lacunar spinel GaMo<sub>4</sub>Se<sub>8</sub>, (511) surface | DFT (r2SCAN) | surface formation energy: 0.53 J/m²
polar orthorhombic ZrO<sub>2</sub>, (110) surface | r2SCAN+rVV10 | surface formation energy: 1.88 J/m²; vs experimental value: ZrO2 (amorphous): mean surface energy = 0.7 J/m² (surface enthalpy, derived from experimental data)
Bi2MgSnO6 [P21/c], (101) surface | r2SCAN+rVV10 | surface formation energy: 1.17 J/m²
V<sub>4</sub>Si<sub>2</sub>C [Pbam], (010) surface | DFT (r2SCAN) | surface formation energy: 2.73 J/m²
CuMg<sub>2</sub>GaS<sub>4</sub> [I-42m], (110) surface | DFT (r2SCAN) | surface formation energy: 0.61 J/m²
Pt<sub>6</sub>Si<sub>5</sub> [P2<sub>1</sub>/m], (102) surface | DFT (r2SCAN) | surface formation energy: 1.65 J/m²
Mn<sub>3</sub>CoB<sub>4</sub> [Pm], (012) surface | DFT (r2SCAN) | surface formation energy: 2.12 J/m²
Ta<sub>5</sub>V [Cmmm], (110) surface | DFT (r2SCAN) | surface formation energy: 2.76 J/m²
Na4PbSi2Se6 [C2], (110) surface | r2SCAN+rVV10 | surface formation energy: 0.43 J/m²
ZrMn4Si2 [P42/mnm], (310) surface | DFT (r2SCAN) | surface formation energy: 1.94 J/m²
CsNO<sub>3</sub> [Pmmn], (111) surface | r2SCAN+rVV10 | surface formation energy: 0.26 J/m²
zinc-blende GeSi [F-43m], (111) surface | r2SCAN+rVV10 (remark: may be polar) | surface formation energy: 1.73 J/m²
Na4GaAl2Si3O12Cl [Cc], (010) surface | DFT (r2SCAN) | surface formation energy: 1.03 J/m²
Zn4O3Se [I-42m], (102) surface | DFT (r2SCAN) | surface formation energy: 0.63 J/m²
Cd<sub>3</sub>Se<sub>2</sub>S [Cc], (13-3) surface | DFT (r2SCAN) | surface formation energy: 0.40 J/m²
AlTe [R3m], (0001) surface | r2SCAN+D4 | surface formation energy: 0.09 J/m²